First-principles data

Zr4SnC2As (space group P-6m2) was studied in r²SCAN, where its density of states within about 0.4 eV of the Fermi energy equals 0.339 states/eV per atom.
Within WC, an Y_Hf center (14-fold site) in Hf₄Al₃ (space group P6/mmm) (under +3% of biaxial strain in the (0001) plane, 6.25% Y) is found to have a density of states within about 0.4 eV of the Fermi energy of 0.531 states/eV per atom.
Within PBEsol, a neutral Oᵢ center in Ti₂SbS (space group R3m) (52-atom cell) is found to have a density of states within about 0.4 eV of the Fermi energy of 0.657 states/eV per atom.
Within optPBE-vdW, Hf₆FeGe₂ (space group P31m) is found to have a density of states within about 0.4 eV of the Fermi energy of 0.978 states/eV per atom.
Ta₁₂MoW₅ (space group Cm) (middle pair) was studied in PBEsol, where its density of states within about 0.4 eV of the Fermi energy equals 0.909 states/eV per atom and its energy of the pair relative to the two isolated defects equals -0.004 eV.
Within WC, a Hg_Al center (next to 2 Ni and 6 Ru) in Ru₆NiAl₇ (space group R3̄) (1 in 14) is found to have a density of states within about 0.4 eV of the Fermi energy of 0.687 states/eV per atom.
Within rMS-RPBEl, a neutral Pt_Ir center in IrPt₇ (space group Fm3̄m) (32-atom cell) is found to have a density of states within about 0.4 eV of the Fermi energy of 1.463 states/eV per atom.
A Zr_Hf center (next to 1 C and 5 N) in Hf₂Ti₃CN₄ (space group I4mm) (25% Zr) was studied in r²SCAN, where its density of states within about 0.4 eV of the Fermi energy equals 0.357 states/eV per atom.
Within HSE06, vanadium substituting for titanium (site 1 of 2) in TiAl₃ (titanium trialuminide) (space group I4/mmm) (25% V) is found to have a density of states within about 0.4 eV of the Fermi energy of 0.283 states/eV per atom.
A Ta_Ba center in EuGe2-type barium disilicide (11.1% Ta) was studied in HSE06, where its density of states within about 0.4 eV of the Fermi energy equals 0.304 states/eV per atom.
In2B2As3Sb (space group P1) was studied in r²SCAN+D3(BJ), where its density of states within about 0.4 eV of the Fermi energy equals 0.148 states/eV per atom.
A neutral P_Cu center (7-fold site) in La₂Cu₆P₃ (space group P31m) (33-atom cell) was studied in HSE12, where its density of states within about 0.4 eV of the Fermi energy equals 0.247 states/eV per atom.
Within r²SCAN, a neutral Co_Al center in MnCo₂Al (space group P4/mmm) (32-atom cell) is found to have a density of states within about 0.4 eV of the Fermi energy of 0.592 states/eV per atom, a spin polarisation of the electronic states near the Fermi level of 20.54 %, a net magnetic moment of the simulation cell (spin only) of 38.33 Bohr magnetons and a largest atomic spin magnetic moment of 3.046 Bohr magnetons.
Sr2Cu2BiSb (space group C2/m) was studied in optB88-vdW, where its density of states within about 0.4 eV of the Fermi energy equals 0.248 states/eV per atom.
Within HSE06, Sc₁₄Hf₁₄Ir₂₀Pd (space group R3) is found to have a density of states within about 0.4 eV of the Fermi energy of 0.258 states/eV per atom.
Within r²SCAN, CoNi₄Cu₃ (space group P3m1) is found to have a density of states within about 0.4 eV of the Fermi energy of 0.876 states/eV per atom, a spin polarisation of the electronic states near the Fermi level of -64.84 %, an isotropic shear modulus μ (Hill approximation) of 73.48 GPa, a VRH-averaged elastic modulus E of 195.2 GPa, a single-crystal elastic constant C11 of 319.1 GPa and a single-crystal elastic constant C12 of 158.9 GPa.
Within BEEF-vdW, a neutral P_Mn center (site 2 of 2) in ordered MnP₀.₅As₀.₅ (space group Pmn2₁) (32-atom cell) is found to have a density of states within about 0.4 eV of the Fermi energy of 0.607 states/eV per atom, a spin polarisation of the electronic states near the Fermi level of -37.82 %, a net magnetic moment of the simulation cell (spin only) of 18.02 Bohr magnetons and a largest atomic spin magnetic moment of 2.073 Bohr magnetons.
A neutral Zr_Cu center in Zr₃PdCu₂Al₃ (space group P31m) (27-atom cell) was studied in optB88-vdW, where its density of states within about 0.4 eV of the Fermi energy equals 0.630 states/eV per atom.
Cu₄MnTe₄ (space group I4̄2m) was studied in r²SCAN+rVV10, where its density of states within about 0.4 eV of the Fermi energy equals 0.460 states/eV per atom, its spin polarisation of the electronic states near the Fermi level equals 25.83 % and its largest atomic spin magnetic moment equals 4.114 Bohr magnetons.
A neutral Inᵢ center in Sr₉In₃O₂ (space group P3̄m1) (28-atom cell) was studied in WC, where its density of states within about 0.4 eV of the Fermi energy equals 0.865 states/eV per atom.
A neutral V_Ag center (next to 5 Ag, 2 Sc and 3 Y) in YScAg₄ (space group Cmmm) (36-atom cell) was studied in r²SCAN, where its density of states within about 0.4 eV of the Fermi energy equals 0.427 states/eV per atom.
A neutral Tiᵢ center in Ti₅Te₈ (space group C2/m) (26-atom cell) was studied in r²SCAN, where its density of states within about 0.4 eV of the Fermi energy equals 0.885 states/eV per atom.
BaPt₂Zn₄ (space group P4₂/mnm) was studied in OFR2, where its density of states within about 0.4 eV of the Fermi energy equals 0.298 states/eV per atom.
Within r²SCAN+rVV10, Y₂IrRh₃Ge₄ (space group C222) is found to have a density of states within about 0.4 eV of the Fermi energy of 0.426 states/eV per atom.